Calculations on aluminum and fluorine co-doped monoclinic ZrO2 (P21/c) with cation-site and anion-site dopant fractions of 3.12% and 1.56% respectively (zero external stress, random alloy modelled by one Zr31AlO63F SQS) with r2SCAN+rVV10 yield an effective coordination number of F of 3.0 and an average bond length of F of 2.248 Å.
Calculations on an O atom (bonded to 2 In and 2 Zn; 3.22 Å from the defect) at an O vacancy holding two H (charge +2; as one H on metal and a hydroxyl; the missing O was bonded to 1 In, 2 Ga and 1 Zn; nearest metals Zn at 1.8 Å, In at 2.0 Å, Ga at 2.4 Å, Ga at 2.8 Å and Ga at 3.2 Å) in amorphous indium gallium zinc oxide with an atomic ratio of In:Ga:Zn = 1:2:1 with DFT-r2SCAN (remark: such values missed their lab check; a learned potential made the glass; includes a lasting rearrangement of the glass; the sign means little, as η is near 1) yield a NQCC C_Q for ¹⁷O of -2.18 MHz and an EFG asymmetry parameter η of 0.93.